According to PET-OMat-S (machine-learned potential), a Ge-on-P substitution (site 2 of 2) in trimagnesium diphosphide (Mg3P2) (Ia-3) (1 in 16) has a substitution energy of 2.19 eV.
According to LDA, a Bi-on-Se substitution in ScVSe2Te2 (P-6m2) (1 in 8) (remark: doubtful: it includes the strain energy of another functional's geometry) has a substitution energy of 1.56 eV.
According to r²SCAN, a Sn-on-As substitution in Rh2As (Fm-3m) (1 in 8) has a substitution energy of 1.16 eV.
According to rSCAN, an As-on-P substitution in antifluorite diiridium phosphide (1 in 8) (remark: doubtful: it includes the strain energy of another functional's geometry) has a substitution energy of 1.31 eV.
According to vdW-DF2, P substituting for O in ZrO2 (P42/nmc) (1 in 16) (remark: doubtful: it includes the strain energy of another functional's geometry) has a substitution energy of 8.07 eV.
According to GGA-PBEsol, Cl substituting for Se (4-fold site) in K3SbSe4 (R3c) (1 in 16) has a substitution energy of -1.03 eV.
According to PET-OMat-S (machine-learned potential), a Fe-on-W substitution in WMo3Se2Te6 (P3m1) (1 in 4) (remark: doubtful: it includes the strain energy of another functional's geometry) has a substitution energy of 1.20 eV.
According to r²SCAN, Si substituting for P in zinc-blende BP (F-43m) (1 in 27) (remark: doubtful) has a substitution energy of 1.97 eV.
According to MACE-MPA-0+D3(BJ) (machine-learned potential), an Al-on-Sn substitution in Mg2SnSiN4 (C2) (1 in 4) has a substitution energy of -2.03 eV.
According to GGA-PBEsol, a Mn-on-Ti substitution in ZrTiN2 (P4/mmm) (1 in 8) (remark: doubtful) has a substitution energy of 3.15 eV.
At the GGA-PBEsol level, a Se-on-Cl substitution in CsRbCl2 (P4/mmm) (1 in 16) shows a substitution energy of 3.32 eV.
According to r²SCAN, an As-on-Te substitution in Cd5S3SeTe (R3m) (1 in 4) (remark: doubtful: it includes the strain energy of another functional's geometry) has a substitution energy of 1.10 eV.